Computed values

PBEsol run on KLaRu2O6 in I-42m (remark: doubtful) finished: cell volume per atom = 11.9 Å^3/atom
r2SCAN run on Ge3Si in C2/m, #12 finished: cell volume per atom = 22.2 Å^3/atom
LDA run on MnS2 (manganese disulfide) in Pa-3, #205 finished: cell volume per atom = 13.1 Å^3/atom
LDA run on PbGe2C in P3m1 finished: cell volume per atom = 18.5 Å^3/atom
GFN1-xTB (tight binding) run on CoNi2Si6 in P-3m1, #164, -3% biaxial strain parallel to (0001) (remark: doubtful: it relaxed to a cell whose proportions differ from the given one's by over 8%) finished: cell volume per atom = 15.8 Å^3/atom
rigid-ion Morse (force field) run on GeSiO4 in Cmmm, +2% uniaxial strain along [001] finished: cell volume per atom = 8.9 Å^3/atom
PBE run on Ge2STe in P4/mmm, #123 finished: cell volume per atom = 24.0 Å^3/atom
PBEsol run on Ge5Si in P3m1, #156 finished: cell volume per atom = 22.3 Å^3/atom